DFT results

We ran LAK on r2SCAN geometries on a Ga atom (bonded to 5 O; 3.84 Å from the defect) at an O vacancy holding one H (charge -1; as H on metal; the missing O was bonded to 2 Ga and 1 Zn; nearest metals Ga at 1.4 Å, Ga at 1.8 Å, Zn at 2.8 Å, Ga at 3.2 Å and Ga at 3.3 Å) in amorphous gallium-zinc oxide (5:1 Ga:Zn) (remark: such values missed their lab check; a learned potential made the glass; metals trap two of the electrons) and found that its quadrupole interaction constant C_Q of the ⁷¹Ga nucleus is -10.8 MHz.
We ran DFT (r2SCAN) on a Ga atom (neighbours O at 1.83, 1.83 and 1.84 Å; H at 1.60 Å; nearest metal Ga at 3.10 Å; 1.6 Å from the defect) at an O vacancy holding one H (charge +1; as H on metal; the missing O was bonded to 1 In and 2 Ga; nearest metals Ga at 1.7 Å, In at 2.0 Å, Ga at 2.6 Å, Ga at 3.3 Å and In at 3.4 Å) in amorphous indium-gallium oxide (1:2 In:Ga) (remark: such values missed their lab check; a learned potential made the glass) and found that its quadrupole interaction constant C_Q of the ⁷¹Ga nucleus is -9.7 MHz and its ηQ is 0.45.
When a Ga atom (bonded to 4 O; 2.41 Å from the defect) at interstitial H (charge -1; as a hydroxyl; nearest metals Ga at 2.4 Å, Zn at 2.4 Å, In at 2.7 Å, Ga at 3.0 Å and Ga at 3.0 Å) in amorphous indium gallium zinc oxide with an atomic ratio of In:Ga:Zn = 1:3:2 is calculated with DFT (r2SCAN) (remark: such values missed their lab check; a learned potential made the glass; metals trap two of the electrons, and in HSE06 such forms are almost never as stable as charge +1), the quadrupole interaction constant C_Q of the ⁷¹Ga nucleus is 14.0 MHz and the ηQ is 0.45.
We ran LAK on r2SCAN geometries on a Ga atom (bonded to 4 O at 1.81 to 1.92 Å) in amorphous indium-gallium oxide (1:5 In:Ga) (defect-free, quenched sample 8) (remark: such values missed their lab check; a learned potential made the glass) and found that its quadrupole interaction constant C_Q of the ⁷¹Ga nucleus is 21.3 MHz.
When a Ga atom (bonded to 5 O; 3.51 Å from the defect) at an O vacancy (charge +2; the missing O was bonded to 3 Ga and 1 Zn; nearest metals Ga at 2.4 Å, Ga at 2.4 Å, Ga at 2.5 Å, Zn at 2.7 Å and Zn at 3.0 Å) in amorphous gallium-zinc oxide (2:1 Ga:Zn) is calculated with LAK on r2SCAN geometries (remark: such values missed their lab check; a learned potential made the glass; includes a lasting rearrangement of the glass), the quadrupole interaction constant C_Q of the ⁷¹Ga nucleus is 14.0 MHz.
When a Ga atom (neighbours O at 1.85, 1.86, 1.89 and 1.92 Å; nearest metal Ga at 2.80 Å; 3.62 Å from the defect) at interstitial H (charge +1; as a hydroxyl; nearest metals Ga at 2.3 Å, Ga at 2.3 Å, Ga at 2.5 Å, Ga at 2.5 Å and Ga at 3.1 Å) in amorphous Ga2O3 is calculated with DFT (r2SCAN) (remark: such values missed their lab check; a learned potential made the glass), the quadrupole interaction constant C_Q of the ⁷¹Ga nucleus is -22.0 MHz and the ηQ is 0.14.
When a Ga atom (bonded to 4 O; to 5 O without the defect; 2.02 Å from the defect) at an O vacancy (charge +2; the missing O was bonded to 2 Ga and 2 Zn; nearest metals Ga at 1.8 Å, Ga at 2.0 Å, Zn at 2.1 Å, Zn at 2.6 Å and Zn at 3.4 Å) in amorphous gallium-zinc oxide (1:1 Ga:Zn) is calculated with LAK on r2SCAN geometries (remark: such values missed their lab check; a learned potential made the glass), the quadrupole interaction constant C_Q of the ⁷¹Ga nucleus is -13.3 MHz.
We ran r2SCAN with semicore states on a Ga atom (bonded to 5 O at 1.81 to 2.09 Å) in amorphous indium-gallium oxide (1:1 In:Ga) (defect-free, quenched sample 8) (remark: such values missed their lab check; a learned potential made the glass) and found that its quadrupole interaction constant C_Q of the ⁷¹Ga nucleus is -17.0 MHz.